Simulation summary

Formula & Space group & Method & Result \\
\hline
C6H20BGaO & P-1 & r2SCAN+rVV10 & B 2p PDOS per atom integrated over occupied states 2.7; B 2p-band center vs. VBM (occupied states) -1.45 eV; C 2p PDOS per atom integrated over occupied states 3.3; C 2p-band center vs. VBM (occupied states) -3.39 eV; O 2p PDOS per atom integrated over occupied states 4.4; O 2p-band center vs. VBM (occupied states) -3.75 eV \\
CaNi2Sb2 & I4/mmm & DFT-r2SCAN & avg. Bader charge (Ca) 1.43 e; avg. Bader charge (Ni) -0.28 e; avg. Bader charge (Sb) -0.43 e \\